First-principles data

Calculations on the Ga–C complex (Ga_In–C_O) in bixbyite In2O3 [Ia-3] with HSE yield a net spin moment (charge +4) of 0 μB, a net spin moment (charge +3) of 1 μB and a net spin moment (charge +2) of 0 μB.
Calculations on the La–La complex (La_Hf–La_Hf) in monoclinic ordered Hf0.5Zr0.5O2 [Pc] (an ordered alloy) with HSE (remark: the host may rearrange around La_Hf–La_Hf(+2); La_Hf–La_Hf can rearrange into a lower defect) yield a net spin moment (charge +2) of 2 μB.
With HSE, we obtain for a W-site vacancy (V_W) in 2H-WSe2 (remark: another spin is within 0.1 eV) a net spin moment (charge 0) of 0 μB, a net spin moment (charge -1) of 3 μB, a net spin moment (charge -2) of 2 μB and a net spin moment (charge -3) of 1 μB.
Calculations on the H–Mg complex (H_i–Mg_Ga) in GaP with HSE yield a net spin moment (charge 0) of 0 μB and a net spin moment (charge -2) of 0 μB.
Calculations on the vacancy–Y complex (V_Al–Y_Al) in AlN with HSE (remark: Y_Al–v_Al can rearrange into a lower defect; another spin is within 0.1 eV) yield a net spin moment (charge 0) of 3 μB.
Calculations on the Ta–Sr complex (Ta_Hf–Sr_Hf) in orthorhombic HfO2 [Pca21] with HSE (remark: some electrons of Sr_Hf–Ta_Hf(-6) may be the host's own; Sr_Hf–Ta_Hf(-6) may not be converged) yield a net spin moment (charge -6) of 1 μB.
With HSE, we obtain for Ge on Zr's site next to Sr on Zr's site in monoclinic ZrO2 [P21/c] (remark: the host may rearrange around Ge_Zr–Sr_Zr(0)) a net spin moment (charge 0) of 0 μB.
Calculations on the Si–Si complex (Si_Ga–Si_Ga) in monoclinic InGaZnO4 [P2/m] (an ordered alloy) with HSE yield a net spin moment (charge +2) of 0 μB.